Simulation summary

Calculations on the reaction O-H* + SnCl4 → O-SnCl3* + HCl (first ligand exchange) on hydroxylated monoclinic HfO2(-111), with 2.3 terminal OH and 2.3 bridging OH per nm² (calculated in a cell of 1.31 square nanometers) with r2SCAN+rVV10 yield a length of the new Sn-O bond in the product of 2.08 Å.

Calculations on the reaction O-SnMe3* + H2O → O-SnMe2(OH)* + CH4 (co-reactant's ligand exchange; following O-H* + SnMe4 → O-SnMe3* + CH4; the grafted Sn is bonded to one O of the surface) on hydroxylated In2O3 (bixbyite) (111), 3.4 bridging OH/nm^2 (cell cross-section 1.78 nm² parallel to the surface) with r2SCAN+rVV10 yield a length of the new Sn-O bond in the product of 1.98 Å and a length of the new H-O bond in the product of 0.97 Å.